DFT results

Compound  Symmetry  System  Method  Remark  E<sub>surf</sub> [J m⁻²]
rhombohedral Hf<sub>2</sub>WTiC<sub>4</sub>  R3m, no. 160  (11-20) facet, 7.9-Å-thick slab  PET-OMat-S (machine-learned potential)  -  2.99
trigonal diiron silicide (Fe<sub>2</sub>Si)  P-3m1, no. 164  (11-20) facet, 3.9-Å-thick slab  PBEsol+SOC  -  2.33
monoclinic Nb<sub>2</sub>VC<sub>2</sub>  C2/m, no. 12  (001) facet, 22.1-Å-thick slab  PET-MAD-S 1.6 (machine-learned potential)  -  2.76
hexagonal Sc<sub>3</sub>Zr  P-6m2, no. 187  (11-20) facet, 6.5-Å-thick slab  hybrid DFT (HSE06)  doubtful: it includes the strain energy of another functional's geometry  1.36
rhombohedral IrCo<sub>2</sub>NiGa<sub>4</sub>  R-3m, no. 166  (11-20) facet, 8.2-Å-thick slab  hybrid DFT (HSE06)  doubtful: it includes the strain energy of another functional's geometry  1.26
rhombohedral CdSnAsSb  R3m, no. 160  (11-20) facet, 8.9-Å-thick slab  MS-PBEl  doubtful: it includes the strain energy of another functional's geometry  0.39
RbLiO  Pnma  (100) surface, 9.7 Å film  DFT (LDA)  doubtful: it includes the strain energy of another functional's geometry  0.49
rhombohedral CdZn<sub>4</sub>Se<sub>4</sub>Te  R3m, no. 160  (11-20) facet, 8.2-Å-thick slab  SOGGA  doubtful: it includes the strain energy of another functional's geometry  0.28